DFT results

Ag4SiSe4 [#8], Ag-site Pb (site 2 of 3), sublattice concentration 1/16
functional: r2SCAN-L
remark: doubtful: it includes the strain energy of another functional's geometry
substitution energy: 0.01 eV

Ti8AgPdZn2 [#139]
functional: optB88-vdW
computed band gap: 0.00 eV

Pb7Se3Te4 [#1]
functional: HSE06
computed widest gap near the Fermi level: 0.914 eV
computed gap between filled and empty levels: 0.914 eV

SbAsSSe2 [#8]
functional: HSE06+D3(BJ)
median energy of the optical transitions: 2.940 eV

ScNiAl4 [#11], Al-site Ga (4-fold site), sublattice concentration 1/16
functional: r2SCAN
density of states within about 0.4 eV of the Fermi level: 0.300 states/eV per atom

Ru9Zn7Sb8 [#225], Zn-site In (8-fold site), sublattice concentration 1/7
functional: r2SCAN+SOC
substitution energy: 0.92 eV

Sn2As2Te5 [P-3m1], S substituting for Te (next to 3 As), 1 in 20
functional: vdW-DF3-opt1
remark: doubtful: it includes the strain energy of another functional's geometry
substitution energy: -0.02 eV

Ta5Nb5C2N3 [P3m1], W substituting for Ta (site 1 of 5), 20% W
functional: r2SCAN
lattice constant a: 3.111 Å
lattice constant c: 24.25 Å
mean distance from the doped site to its 3 nearest neighbours: 2.134 Å
change in volume per atom: -1.051 %